r2SCAN run on hexagonal germanium(IV) oxide, Al_Ge-Si_Ge, defect charge of -1 (remark: such values missed their lab check) finished: O 1s BE(defective) − BE(pristine), initial state only, single atom, higher-valued of 2 kinds of site at 2.9 Å from the defect centre = -0.88 eV, initial-state O 1s BE shift vs. pristine bulk (one atom, 3.5 Å from defect center) = -0.56 eV, initial-state Ge 2p BE shift vs. pristine bulk (one atom, 3.5 Å from defect center) = -0.51 eV, initial-state Ge 2p BE shift vs. pristine bulk (one atom, 3.6 Å from defect center) = -0.97 eV, initial-state Ge 2p ΔBE referenced to the defect-free host (1 atom, distance to defect center 3.8 Å, algebraic minimum over 2 nonequivalent sites at that distance) = -0.98 eV, Ge 2p BE(defective) − BE(pristine), initial state only, single atom, higher-valued of 2 kinds of site at 3.8 Å from the defect centre = -0.48 eV
r2SCAN run on alpha-aluminum(III) oxide, Ca_Al-Si_Al, defect charge of -2 (remark: such values missed their lab check) finished: initial-state O 1s BE shift vs. pristine bulk (one atom, 1.1 Å from defect center) = -0.53 eV, initial-state O 1s BE shift vs. pristine bulk (one atom, 1.9 Å from defect center) = 0.14 eV, initial-state O 1s ΔBE referenced to the defect-free host (1 atom, distance to defect center 2.5 Å, algebraic minimum over 2 nonequivalent sites at that distance) = -1.68 eV, O 1s BE(defective) − BE(pristine), initial state only, single atom, higher-valued of 2 kinds of site at 2.5 Å from the defect centre = 0.32 eV, initial-state O 1s ΔBE referenced to the defect-free host (1 atom, distance to defect center 2.6 Å, algebraic minimum over 2 nonequivalent sites at that distance) = -1.66 eV, O 1s BE(defective) − BE(pristine), initial state only, single atom, higher-valued of 2 kinds of site at 2.6 Å from the defect centre = -1.34 eV
r2SCAN run on wurtzite beryllium monoxide (P63mc, No. 186), B_Be-B_Be, defect charge of -2 (remark: such values missed their lab check) finished: initial-state O 1s BE shift vs. pristine bulk (one atom, 3.1 Å from defect center) = -2.83 eV, initial-state O 1s BE shift vs. pristine bulk (one atom, 4.3 Å from defect center) = -2.56 eV
r2SCAN run on ZrSiO4 (I41/amd), vacancy of Zr next to interstitial H, charge -3 (remark: such values missed their lab check) finished: initial-state O 1s BE shift vs. pristine bulk (one atom, 3.7 Å from defect center) = -0.71 eV, initial-state O 1s BE shift vs. pristine bulk (one atom, 3.8 Å from defect center) = -0.49 eV
r2SCAN run on periclase (magnesium monoxide), Ga_Mg-H_i, defect charge of 0 (remark: such values missed their lab check) finished: initial-state O 1s core-level binding-energy shift relative to the perfect crystal, averaged over 3 atoms 2.2 Å from the defect center = -0.90 eV, initial-state O 1s core-level binding-energy shift relative to the perfect crystal, averaged over 3 atoms 2.4 Å from the defect center = 0.98 eV, initial-state O 1s BE shift vs. pristine bulk (one atom, 3.1 Å from defect center) = 0.07 eV
r2SCAN run on monoclinic ZrO2 (P21/c), Cl on O's site next to Mg on Zr's site, charge +3, on the O site with 3 Zr at 2.05 to 2.16 Å (remark: such values missed their lab check) finished: O 1s BE(defective) − BE(pristine), initial state only, single atom, higher-valued of 2 kinds of site at 4.1 Å from the defect centre = 0.62 eV, initial-state O 1s BE shift vs. pristine bulk (one atom, 5.4 Å from defect center) = 0.77 eV
r2SCAN run on α-SnO (P4/nmm), F on O's site next to interstitial H, charge +2 (remark: such values missed their lab check) finished: initial-state O 1s BE shift vs. pristine bulk (one atom, 4.3 Å from defect center) = 0.44 eV
r2SCAN run on m-hafnium(IV) oxide, Ca_Hf-W_Hf, defect charge of 0 (remark: such values missed their lab check) finished: initial-state O 1s BE shift vs. pristine bulk (one atom, 3.1 Å from defect center) = 0.26 eV, initial-state O 1s BE shift vs. pristine bulk (one atom, 3.2 Å from defect center) = -0.35 eV, initial-state O 1s BE shift vs. pristine bulk (one atom, 3.3 Å from defect center) = 0.54 eV, initial-state O 1s BE shift vs. pristine bulk (one atom, 3.5 Å from defect center) = -0.49 eV, initial-state O 1s BE shift vs. pristine bulk (one atom, 3.7 Å from defect center) = 0.52 eV, initial-state O 1s BE shift vs. pristine bulk (one atom, 4.0 Å from defect center) = -0.49 eV
r2SCAN run on wurtzite zinc monoxide (P63mc, No. 186), Ag_Zn-Va_Zn, defect charge of -1 (remark: such values missed their lab check) finished: initial-state O 1s BE shift vs. pristine bulk (one atom, 1.8 Å from defect center) = -0.28 eV, initial-state O 1s core-level binding-energy shift relative to the perfect crystal, averaged over 2 atoms 2.3 Å from the defect center = -1.05 eV, initial-state O 1s BE shift vs. pristine bulk (one atom, 2.5 Å from defect center) = 0.15 eV, initial-state O 1s ΔBE referenced to the defect-free host (1 atom, distance to defect center 3.3 Å, algebraic minimum over 2 nonequivalent sites at that distance) = -1.51 eV, O 1s BE(defective) − BE(pristine), initial state only, 2-atom mean for the higher-valued of 2 kinds of site at 3.3 Å from the defect centre = -0.21 eV, initial-state O 1s BE shift vs. pristine bulk (one atom, 5.8 Å from defect center) = -0.49 eV
r2SCAN run on rhombohedral perovskite lanthanum aluminium oxide, N_O-Sr_La, defect charge of +2 (remark: such values missed their lab check) finished: initial-state O 1s BE shift vs. pristine bulk (one atom, 4.0 Å from defect center) = 0.11 eV, initial-state O 1s BE shift vs. pristine bulk (one atom, 4.4 Å from defect center) = 0.44 eV
r2SCAN run on hafnon (hafnium(IV) silicate), Al_Si-Va_O, defect charge of +1 (remark: such values missed their lab check) finished: initial-state O 1s BE shift vs. pristine bulk (one atom, 1.7 Å from defect center) = 0.04 eV, initial-state O 1s core-level binding-energy shift relative to the perfect crystal, averaged over 2 atoms 1.9 Å from the defect center = -0.71 eV, initial-state O 1s core-level binding-energy shift relative to the perfect crystal, averaged over 2 atoms 3.0 Å from the defect center = 0.30 eV, initial-state O 1s BE shift vs. pristine bulk (one atom, 3.2 Å from defect center) = 0.61 eV, initial-state O 1s core-level binding-energy shift relative to the perfect crystal, averaged over 2 atoms 3.3 Å from the defect center = 0.49 eV, initial-state O 1s BE shift vs. pristine bulk (one atom, 3.4 Å from defect center) = 0.59 eV
r2SCAN run on monoclinic gallium sesquioxide, Ca_Ga-Sn_Ga, q = 0, 6-fold coordinated Ga site, host Ga–O bond lengths 1.94–2.07 Å (remark: such values missed their lab check) finished: O 1s BE shift vs. the defect-free crystal in the initial-state approximation (single atom 3.4 Å from the defect centre, 3rd highest in value of 3 environments at this distance) = -0.92 eV, initial-state O 1s core-level shift (ΔBE) from pristine bulk for one atom in the shell 3.4 Å from the defect center, ranked 2nd of the shell's 3 site classes by decreasing value = -0.82 eV, O 1s binding energy shift from the defect-free crystal in the initial-state approximation, for one atom 3.4 Å from the defect centre (highest value of 3 site types at this distance) = 0.40 eV
r2SCAN run on bixbyite diindium trioxide (Ia-3, No. 206), Al_In-Mo_In, defect charge +3, sites: In (6 × O at 2.18 Å) and In (6 × O at 2.13–2.23 Å) (remark: such values missed their lab check) finished: initial-state O 1s BE shift vs. pristine bulk (one atom, 2.9 Å from defect center) = 0.79 eV, initial-state O 1s BE shift vs. pristine bulk (one atom, 3.0 Å from defect center) = 1.27 eV, initial-state O 1s BE shift vs. pristine bulk (one atom, 3.6 Å from defect center) = 2.14 eV, initial-state O 1s BE shift vs. pristine bulk (one atom, 3.7 Å from defect center) = 0.69 eV, initial-state O 1s BE shift vs. pristine bulk (one atom, 3.9 Å from defect center) = 1.22 eV
r2SCAN run on ordered Hf0.5Zr0.5O2 (Pc, No. 7), Y_Zr-Y_Zr, polar orthorhombic, layer-by-layer Hf/Zr ordering on (001), defect charge 0 (remark: such values missed their lab check) finished: initial-state O 1s core-level shift (ΔBE) from pristine bulk for one atom in the shell 4.0 Å from the defect center, ranked 2nd of the shell's 3 site classes by decreasing value = -0.20 eV, O 1s binding energy shift from the defect-free crystal in the initial-state approximation, for one atom 4.0 Å from the defect centre (highest value of 3 site types at this distance) = -0.05 eV, initial-state O 1s BE shift vs. pristine bulk (one atom, 4.2 Å from defect center) = 2.87 eV